tetragonal Ag2 Cu2 Ir3 (No. 107)
functional: r2SCAN
density: 15.15 g/cm³
average nearest-neighbor distance ⟨dNN⟩: 2.652 angstrom
a-axis length: 2.727 angstrom
unit-cell parameter c: 27.12 angstrom
average distance from the Ir site to its first coordination shell: 2.693 angstrom

orthorhombic Mg2 Mn1 N4 P1 (No. 42)
functional: PBEsol+DMFT
largest long-lived d-shell local moment in the paramagnetic state: 3.907 μ_B
largest instantaneous d-shell moment m_inst: 4.018 μ_B

monoclinic ordered Hf0.5Zr0.5I2Cl (No. 5), +2% (001) biaxial strain, out-of-plane dimension fixed
functional: LDA
remark: doubtful
density of electronic states g(E) within roughly 0.2 eV on either side of the Fermi level: 0.505 states/eV per atom

monoclinic Co1 F4 Ge1 (No. 15)
functional: HSE06
remark: doubtful: it includes the strain energy of another functional's geometry
formation enthalpy: -2.22 eV per atom

rhombohedral Bi1 S2 Tl1 (No. 160)
functional: PBEsol
hole effective mass (harmonic mean over directions): 0.246 m_e
Hill-averaged shear modulus GH: 18.98 GPa
VRH Young's modulus: 49.62 GPa
C11: 70.48 GPa
C12: 29.94 GPa

Ag3PSe4 (Pmn21)
functional: PBEsol
electron effective mass m*: 0.14 m_e

Ga2As2Se3Te3 (P2/m)
functional: PBEsol
volume per atom: 24.1 A^3/atom

tetragonal Mn1 Sb2 Y1 (No. 129)
functional: r2SCAN
volume per atom: 24.3 A^3/atom